First-principles data

At the DFT-HSE06 level, Y$_3$Au$_3$Sb$_4$ (space group I$\bar{4}$3d) shows a total magnetic moment per atom of 0.00 Bohr magnetons per atom.

According to G0W0 from r2SCAN, L12 Mg$_3$In (space group Pm$\bar{3}$m) has a hot-electron lifetime at 2 eV (G0W0) of 8.9 fs, an electron IMFP at 2 eV (G0W0) of 11.7 nm, an electron IMFP at 5 eV (G0W0) of 2.6 nm, a G0W0 quasiparticle lifetime of holes 2 eV below the Fermi level of 6.6 fs and a G0W0 hole inelastic mean free path at 2 eV of 7.6 nm.

At the DFT-r2SCAN level, the (110) surface of Ga2SiO5 (space group Pnnm) shows an ionisation energy of 7.70 eV.

At the DFT-HSE06 level, Sr$_2$Ta$_2$O$_7$ (space group Cmcm) shows a theoretical band-gap energy of 4.46 eV. Experiment gives it a band gap of 4.5 eV.

According to HSE06+D3, CuMg2InS4 (space group I-42m) has a ΔE$_f$ of -1.10 eV/atom.

According to DFT-r2SCAN, the ScTiO(10$\bar{1}$1) surface (space group P$\bar{3}$m1) has a surface formation energy of 1.54 J m-2.

At the G0W0 from r2SCAN level, Be$_2$TeSe (space group P$\bar{4}$m2) shows a p-type Fermi surface complexity factor N$_v$*K* from G0W0 of 0.9, a minimum directional hole effective mass (G₀W₀) of 0.37 m0, a maximum directional hole effective mass (G₀W₀) of 0.55 m0, an assured hole Fermi-surface complexity factor N$_v$*K* at the G₀W₀ level of 0.9 and an assured hole density-of-states effective mass (G0W0) of 0.37 m0.

At the DFT-r2SCAN level, LuCuO$_2$ (space group P6$_3$/mmc) shows a total magnetic moment per atom of 0.00 Bohr magnetons per atom.

At the G0W0 from r2SCAN level, Rh$_3$InPbS$_2$ (space group R$\bar{3}$m) shows a hot-electron lifetime at 2 eV (G0W0) of 7.8 fs, an electron IMFP at 2 eV (G0W0) of 4.9 nm, an electron IMFP at 5 eV (G0W0) of 1.1 nm, a G0W0 quasiparticle lifetime of holes 2 eV below the Fermi level of 6.1 fs and a G0W0 hole inelastic mean free path at 2 eV of 1.21 nm.

At the DFT-r2SCAN level, Nd2Rh2Pd4B (space group P4/mmm) shows a mass density of 10.39 g/cc, a ΔE vs. competing phases of -25 meV atom⁻¹ and a N(E$_F$) of 0.20 per eV per atom.

According to Meep, on r2SCAN, CaIrGa (space group Pnma) has a polarization extinction ratio (PER) of the wire grid at 193 nm of 14.3 dB and a transmission of the wire grid at 193 nm of 25 %.

At the DFT-r2SCAN level, the B2 LiHg(110) surface shows a vacuum work function of 3.56 eV.

At the the bands' velocities (r2SCAN, with PBEsol's spin-orbit correction) level, ThRu$_3$C (space group Pm$\bar{3}$m) shows a Drude plasma frequency from r2SCAN, SOC-corrected where applicable of 4.58 eV.

According to DFT-r2SCAN, Rh$_2$SnSi (space group Pmmn) has a mass density of 8.90 g/cc, a ΔE vs. competing phases of -13 meV atom⁻¹, a cohesive energy of the solid of 5.40 eV/atom and a N(E$_F$) of 0.29 per eV per atom.

At the DFT-r2SCAN level, Zn2SiO4 (space group R-3) shows a theoretical Kane energy E$_P$ of the lowest direct interband transition of 0.00 eV.

According to DFT-HSE06, stannite Cu2ZnSiTe4 (space group I-42m) has a lattice thermal conductivity along the most conductive direction at 300 K from the Boltzmann transport equation with HSE06 of 7.76 W/m·K.

According to DD-RSH-CAM with spin-orbit coupling, Ba$_2$S$_3$ (space group P2$_1$/c) has a theoretical band-gap energy of 3.84 eV.

According to DFT-r2SCAN, the (10-10) surface of beta-Si3N4 (space group P63/m) (remark: may be polar) has a surface formation energy of 2.62 J m-2. In the lab, Si3N4 (phase not stated) shows a mean surface energy of 1.8 J/m² (clean powder surface).

At the r2SCAN+U level, MgMnSiO$_4$ olivine shows a total magnetic moment per atom of 0.00 Bohr magnetons per atom.

At the r2SCAN+rVV10 level, the C$_6$O$_3$N$_6$(100) surface (space group P2$_1$) shows a surface formation energy of 0.18 J m-2.

According to DFT-r2SCAN, the (31-1) surface of Sr3MoN4 (space group C2/c) has a surface formation energy of 0.97 J m-2.

At the r2SCAN+rVV10 level, CrReO$_4$ (space group C2/m) (remark: only rough, in a semimetal) shows a ratio of the second-largest to the largest principal plasma energy of 0.87.

According to r2SCAN+rVV10, Au3Tl2Te2 (space group I213) has a current spin polarization (I$_{maj}$ − I$_{min}$)/(I$_{maj}$ + I$_{min}$) of 0.00 %, a root-mean-square band velocity at E$_F$ of 6.62 10⁵ m/s, a lowest plasma frequency ω$_p$ along any direction of 3.22 eV, a product of bulk resistivity and electron mean free path of 32.9 10⁻¹⁶ Ω m², a ρ$_{0λ}$ along the optimal transport axis of 32.9 10⁻¹⁶ Ω m² and a resistivity times electron mean free path along the axis where the product is largest of 32.9 10⁻¹⁶ Ω m².

According to DFT-PBEsol, the Ti$_2$NbSn(210) surface (space group Fm$\bar{3}$m) has a surface formation energy of 2.09 J m-2.

According to DFT-HSE06, chalcopyrite CuAlS$_2$ (space group I$\bar{4}$2d) has an electronic dielectric constant of 5.43, a min ω$_{opt}$(Γ) of 79 cm^-1 and a maximum zone-center phonon frequency with LO-TO splitting of 498 cm^-1.

According to r2SCAN+rVV10, Sr$_4$SeS$_3$ (space group C2/m) has a lattice thermal conductivity along the a axis at 300 K from the Boltzmann transport equation with r2SCAN of 7.55 W/m·K, a lattice thermal conductivity along the b axis at 300 K (BTE, r2SCAN) of 8.11 W/m·K, a r2SCAN BTE lattice thermal conductivity along c at 300 K of 6.76 W/m·K, a MFP below which phonons contribute 50% of κ$_{lat}$ at 300 K (r²SCAN, BTE) of 45.0 nm, an isotropic average of the lattice thermal conductivity tensor at 300 K without isotopic disorder (phonon Boltzmann equation, r2SCAN meta-GGA) of 7.56 W/m·K and a four-phonon scattering rate of heat-carrying phonons normalized to their total rate at 300 K (Boltzmann equation, r2SCAN functional) of 7.0 %.

At the DFT-r2SCAN level, La$_4$Mg$_3$Co$_2$ (space group P2/m) shows a mass density of 5.02 g/cc, a ΔE vs. competing phases of 55 meV atom⁻¹, a cohesive energy of the solid of 3.42 eV/atom and a N(E$_F$) of 0.82 per eV per atom.

At the DFT-HSE06 level, Mg$_2$NbN$_3$ (space group P2$_1$/c) shows a theoretical direct gap E$_g$^dir of 2.31 eV, a theoretical band gap with SOC of 2.31 eV, a mass density of 4.86 g/cc and a ΔE vs. competing phases of 11 meV atom⁻¹.

According to r2SCAN, quasi-harmonic to first order, tetragonal PrVO$_4$ (space group I4$_1$/amd) has a r2SCAN-calculated average linear thermal expansivity at T = 300 K of 3.4 ×10⁻⁶ K⁻¹, an average linear thermal expansion coefficient from 300 to 1000 K calculated with r2SCAN of 4.2 ×10⁻⁶ K⁻¹, an average Grüneisen parameter at 300 K (r2SCAN) of 0.57 and a (∂P/∂T)_V at 300 K (r2SCAN) of 1.19 MPa/K.

According to DFT-HSE06, KNa$_2$GaS$_3$ (space group P2$_1$/c) has a theoretical direct gap E$_g$^dir of 4.04 eV and a theoretical band gap with SOC of 3.96 eV.

At the DFT-HSE06 level, Cd2Sn2As3P (space group C2) shows a theoretical band-gap energy of 0.50 eV.

At the DFT-r2SCAN level, Cd$_2$Si$_2$AsP$_3$ (space group C2) shows a cell volume per atom of 21.9 Å³ per atom.